First-principles data

Compound, Symmetry, Case, Theory, Remark, Result
PdIrRe6, P-6m2, same cell size and shape as Mn6IrPd, PBE, -, density of states within about 0.2 eV of the Fermi level 0.404 states/eV per atom
FeS, P4/nmm, -, PBE+D3(BJ), -, "resistivity times mean free path, ρλ (in the basal plane) 12.94 10⁻¹⁶ Ω m²; resistivity times mean free path, ρλ (along c) 139.8 10⁻¹⁶ Ω m²"
Sc2YLaO6, Pm, -, SCAN, -, calculated band gap 3.7 eV
galena (PbS), Fm-3m, +1% biaxial strain in the (001) plane, RPBE, -, "energy relative to the unstrained cell 1.825 meV/atom; mean in-plane stress, positive in tension 1.121 GPa"
ordered LiInSe0.5S1.5, C2, -, AM05, -, calculated smallest direct gap 1.998 eV
GeBi2Sb2Te7, P3m1, (0001) in-plane biaxial strain of -2.4%, rev-vdW-DF2, -, volume 32 Å³ per atom
PbBi2Te4, -, sheet, MACE-MPA-0 (machine-learned potential), -, lowest optical phonon at the zone centre (negative if imaginary) 24.93 cm⁻¹
TiMnSrSe4, Imma, (001) in-plane biaxial strain of -1.5%, PET-OMat-S (machine-learned potential), -, volume 26 Å³ per atom
Cd4HfSnO8, P2/m, -1% biaxial strain in the (010) plane, PBE, doubtful, hole mass (harmonic mean over directions) 1.601 m_e
Al10MnTa, P312, -, LDA, -, density of states within about 0.4 eV of the Fermi level 0.266 states/eV per atom
3R-MoSSe, R3m, -, GFN1-xTB (tight binding), doubtful: it relaxed to a cell whose proportions differ from the given one's by over 8%, volume 19 Å³ per atom
ZnTi4GeC2, P-6m2, (10-10) in-plane biaxial strain of +2%, PBEsol, -, density of states within about 0.2 eV of the Fermi level 0.513 states/eV per atom